{"compound": "Ge3InO", "space_group": "Cmcm, no. 63", "method": "MACE-MPA-0 (machine-learned potential)", "minimum optical phonon frequency ω_min at the Γ point (imaginary modes negative) [cm⁻¹]": -189.5}
{"compound": "Sr4SeTe3", "space_group": "Cmmm, no. 65", "method": "DFT-r2SCAN", "minimum optical phonon frequency ω_min at the Γ point (imaginary modes negative) [cm⁻¹]": 53.53}
{"compound": "Ba4Ta2O9", "space_group": "P63/m", "system": "+2.4% uniaxial strain along [1-100]", "method": "DFT-PBEsol", "minimum optical phonon frequency ω_min at the Γ point (imaginary modes negative) [cm⁻¹]": 36.35, "average high-frequency dielectric constant": 3.943, "static refractive index n(0) averaged over directions": 1.986}
{"compound": "CrFe5Al2", "space_group": "I4/mmm, no. 139", "method": "DFT-r2SCAN", "remark": "doubtful: it relaxed to a cell whose proportions differ from the given one's by over 8%", "minimum optical phonon frequency ω_min at the Γ point (imaginary modes negative) [cm⁻¹]": 156.5}
{"compound": "GaBP2", "space_group": "R3m, no. 160", "method": "vdW-DF3-opt2", "minimum optical phonon frequency ω_min at the Γ point (imaginary modes negative) [cm⁻¹]": 68.67}
{"compound": "Y2NiGa", "space_group": "P4/mmm, no. 123", "method": "MACE-MPA-0 (machine-learned potential)", "minimum optical phonon frequency ω_min at the Γ point (imaginary modes negative) [cm⁻¹]": 83.67}
{"compound": "SiSb4Se7", "space_group": "P-3m1, no. 164", "method": "rVV10", "minimum optical phonon frequency ω_min at the Γ point (imaginary modes negative) [cm⁻¹]": -68.71}
{"compound": "V5ReFe4", "space_group": "P4/mmm", "method": "rVV10", "minimum optical phonon frequency ω_min at the Γ point (imaginary modes negative) [cm⁻¹]": 62.07}
{"compound": "MnFe3Se4", "space_group": "P-42m, no. 111", "method": "SevenNet-0 (machine-learned potential)", "minimum optical phonon frequency ω_min at the Γ point (imaginary modes negative) [cm⁻¹]": 82.81}
{"compound": "Cd3Zn5S6Se2", "space_group": "P3m1, no. 156", "method": "Stillinger-Weber (force field)", "minimum optical phonon frequency ω_min at the Γ point (imaginary modes negative) [cm⁻¹]": 30.55}
{"compound": "Mo4Al2CN", "space_group": "P-31m, no. 162", "method": "PET-OMat-S (machine-learned potential)", "minimum optical phonon frequency ω_min at the Γ point (imaginary modes negative) [cm⁻¹]": 64.14}
{"compound": "V7Ag", "space_group": "I4/mmm, no. 139", "method": "PET-OMAD-S (machine-learned potential)", "minimum optical phonon frequency ω_min at the Γ point (imaginary modes negative) [cm⁻¹]": 123.1}
{"compound": "Mn5Zn", "space_group": "Cmmm, no. 65", "method": "DFT-PBEsol", "minimum optical phonon frequency ω_min at the Γ point (imaginary modes negative) [cm⁻¹]": 173.4}
{"compound": "Pb3SSe2", "space_group": "P-3m1, no. 164", "system": "-1.5% equibiaxial strain in (0001)", "method": "PET-MAD-S 1.6 (machine-learned potential)", "minimum optical phonon frequency ω_min at the Γ point (imaginary modes negative) [cm⁻¹]": 41.14}
{"compound": "CdSeO4 (cadmium selenate)", "space_group": "Pmn2_1, no. 31", "system": "in the CdSO4 lattice", "method": "DFT-PBEsol", "minimum optical phonon frequency ω_min at the Γ point (imaginary modes negative) [cm⁻¹]": 62.52, "average high-frequency dielectric constant": 3.866, "static refractive index n(0) averaged over directions": 1.966}
{"compound": "PbGe4", "space_group": "R-3m, no. 166", "method": "PET-OMAD-S (machine-learned potential)", "minimum optical phonon frequency ω_min at the Γ point (imaginary modes negative) [cm⁻¹]": 12.43}
{"compound": "V3NbFe2", "space_group": "P4/mmm, no. 123", "method": "DFT-PBEsol", "minimum optical phonon frequency ω_min at the Γ point (imaginary modes negative) [cm⁻¹]": 104.0}
{"compound": "C12H10Cl2ZnN2O4", "space_group": "P-1, no. 2", "method": "rVV10", "minimum optical phonon frequency ω_min at the Γ point (imaginary modes negative) [cm⁻¹]": 27.45}
{"compound": "C6H7NO3", "space_group": "P2_1/m, no. 11", "method": "r2SCAN+D3(BJ)", "minimum optical phonon frequency ω_min at the Γ point (imaginary modes negative) [cm⁻¹]": 51.98}
{"compound": "Ba2BiH", "space_group": "P4/nmm, no. 129", "method": "PET-OMat-S (machine-learned potential)", "minimum optical phonon frequency ω_min at the Γ point (imaginary modes negative) [cm⁻¹]": 38.07}
{"compound": "Cr2Nb2C3", "space_group": "C2/m, no. 12", "method": "MACE-MPA-0 (machine-learned potential)", "minimum optical phonon frequency ω_min at the Γ point (imaginary modes negative) [cm⁻¹]": 166.6}
{"compound": "In7As4Sb3", "space_group": "R3, no. 146", "method": "SevenNet-l3i5 (machine-learned potential)", "minimum optical phonon frequency ω_min at the Γ point (imaginary modes negative) [cm⁻¹]": 41.80}
{"compound": "H-type lanthanum disilicate", "system": "ε_[010] = +0.8%, uniaxial", "method": "DFT-PBEsol", "minimum optical phonon frequency ω_min at the Γ point (imaginary modes negative) [cm⁻¹]": 46.36, "average high-frequency dielectric constant": 3.748, "static refractive index n(0) averaged over directions": 1.936, "expt.": "unstrained La2Si2O7 (phase not stated): refractive index = 1.752 (at 589 nm, least principal value)"}
{"compound": "CoAuCu3In", "space_group": "P3m1", "method": "PET-OMat-S (machine-learned potential)", "minimum optical phonon frequency ω_min at the Γ point (imaginary modes negative) [cm⁻¹]": 70.75}
{"compound": "C10H8N2O2Te", "space_group": "P-1", "method": "SevenNet-l3i5+D3(BJ) (machine-learned potential)", "remark": "doubtful: it relaxed to a cell whose proportions differ from the given one's by over 8%", "minimum optical phonon frequency ω_min at the Γ point (imaginary modes negative) [cm⁻¹]": 38.80}
{"compound": "CoFe3PdNi3", "space_group": "Imm2, no. 44", "method": "SevenNet-l3i5 (machine-learned potential)", "minimum optical phonon frequency ω_min at the Γ point (imaginary modes negative) [cm⁻¹]": 46.65}
{"compound": "Mg3Y4Co2", "space_group": "P2/m, no. 10", "method": "DFT-PBEsol", "minimum optical phonon frequency ω_min at the Γ point (imaginary modes negative) [cm⁻¹]": 80.20}
{"compound": "MgHg3S2Se2", "space_group": "R3m, no. 160", "method": "DFT-r2SCAN", "minimum optical phonon frequency ω_min at the Γ point (imaginary modes negative) [cm⁻¹]": 18.32}
{"compound": "LaIrSiP", "space_group": "P4/nmm", "method": "DFT-PBEsol", "minimum optical phonon frequency ω_min at the Γ point (imaginary modes negative) [cm⁻¹]": 71.07}
{"compound": "SmLa2O4Cl", "space_group": "P4/mmm, no. 123", "method": "SevenNet-l3i5 (machine-learned potential)", "minimum optical phonon frequency ω_min at the Γ point (imaginary modes negative) [cm⁻¹]": -51.69}
{"compound": "Ge7Si5", "space_group": "Pm, no. 6", "method": "GFN1-xTB (tight binding)", "minimum optical phonon frequency ω_min at the Γ point (imaginary modes negative) [cm⁻¹]": 53.63}
{"compound": "Zn2In2N2SO", "space_group": "Pm, no. 6", "method": "DFT-PBEsol", "minimum optical phonon frequency ω_min at the Γ point (imaginary modes negative) [cm⁻¹]": 67.72}